Simulation summary

Calculations on the reaction Hf(hfac)2* + Hhfac(g) → Hf(hfac)3* + H* (on O) at a top Hf atom (originally bonded to 5 O) on bare a-HfO2 slab (1.19 nm² cell) with r²SCAN+rVV10 (remark: not checked against measurements; a state may be metastable; crowded by its periodic images; one patch of a glass that a learned potential made) yield a reaction energy of the ligand's uptake of -1.61 eV.
Calculations on the reaction Hf(HCOO)* + F* + HCOOH(g) → Hf(HCOO)2* + HF(g) at a top Hf atom (originally bonded to 6 F) on amorphous HfF4 (1.39 nm² cell) with RPBE//r²SCAN+rVV10 (remark: not checked against measurements; one site of one small amorphous model) yield a reaction energy of the ligand's uptake of 0.49 eV.